First-principles data

- adsorbate-free Ti(0001), reacted iPrOH (split into C3H7O (on Ti) and H (on Ti)), areal coverage of 0.84 per square nanometer: r2SCAN on r2SCAN+rVV10 geometries (remark: other products may be lower) work function Φ of the adsorbate/substrate system 3.81 eV
- Ru(0001) with one hcp-bound O atom per four top-layer Ru atoms (2×2 periodicity), intact adsorbed CF, areal coverage of 0.99 per square nanometer: r2SCAN on r2SCAN+rVV10 geometries (remark: at best metastable, as a reacted form is lower) work function Φ of the adsorbate/substrate system 5.41 eV
- clean (001) face of TiSi2 in the C54 structure, intact adsorbed SiMe3(OMe), areal coverage of 0.64 per square nanometer: r2SCAN on r2SCAN+rVV10 geometries (remark: the thin slab distorts; the surface is metastable, as it has a lower form; at best metastable, as a reacted form is lower; a bond of the surface opens) work function Φ of the adsorbate/substrate system 3.12 eV